Calculated properties

crystal & symmetry & system & functional & remark & lowest optical phonon at the zone centre (negative if imaginary) [cm⁻¹] \\
\hline
Ta$_2$CoCu & #123 & - & EAM (force field) & doubtful: it relaxed to a cell whose proportions differ from the given one's by over 8% & 104.1 \\
GaAlBi2 & P-4m2 & on the lattice of GaAlSb2 & DFT (PBE) & - & 17.37 \\
Li2SrTaNbS7 & Cmmm & - & MACE-MPA-0 (machine-learned potential) & doubtful: it relaxed to a cell whose proportions differ from the given one's by over 8% & -117.9 \\
h-boron nitride & #194 & +1.5% biaxial strain in the (0001) plane, other dimensions held & rev-vdW-DF2 & - & 40.03 \\